Simulation summary

At the r2SCAN+rVV10//rev-vdW-DF2 level, CH$_2$CCHCCH on Mo(111) (remark: the same calculation in rev-vdW-DF2 missed its lab check on binding energies) shows a ΔG$_{ads}$ (harmonic approximation, 200 °C, 10 Pa) of -4.30 eV, a ΔG$_{ads}$ (harmonic approximation, 300 °C, 10 Pa) of -3.98 eV and a ΔG$_{ads}$ (harmonic approximation, 400 °C, 10 Pa) of -3.65 eV.
According to optB88-vdW//rev-vdW-DF2, MoO$_2$Cl$_2$(ads) on Si-terminated MoSi$_2$(112), tetragonal phase (remark: the same calculation in rev-vdW-DF2 missed its lab check on binding energies; some starts fell apart, so it may be short-lived) has a ΔG$_{ads}$ (harmonic approximation, 200 °C, 10 Pa) of -1.59 eV, a ΔG$_{ads}$ (harmonic approximation, 300 °C, 10 Pa) of -1.31 eV and a ΔG$_{ads}$ (harmonic approximation, 400 °C, 10 Pa) of -1.02 eV.
According to optB88-vdW//rev-vdW-DF2, CH$_3$N(CH$_3$)CHCHN(CH$_3$)CH$_3$ on Ni-terminated δ-Ni$_2$Si(100), indexed with b < a < c (remark: the same calculation in rev-vdW-DF2 missed its lab check on binding energies) has a ΔG$_{ads}$ (harmonic approximation, 200 °C, 10 Pa) of -0.96 eV, a ΔG$_{ads}$ (harmonic approximation, 300 °C, 10 Pa) of -0.66 eV and a ΔG$_{ads}$ (harmonic approximation, 400 °C, 10 Pa) of -0.37 eV.
At the optB88-vdW//rev-vdW-DF2 level, AlI on the Al-terminated (110) surface of Al$_3$Ti (remark: the same calculation in rev-vdW-DF2 missed its lab check on binding energies) shows a ΔG$_{ads}$ (harmonic approximation, 200 °C, 10 Pa) of -0.89 eV, a ΔG$_{ads}$ (harmonic approximation, 300 °C, 10 Pa) of -0.65 eV and a ΔG$_{ads}$ (harmonic approximation, 400 °C, 10 Pa) of -0.41 eV.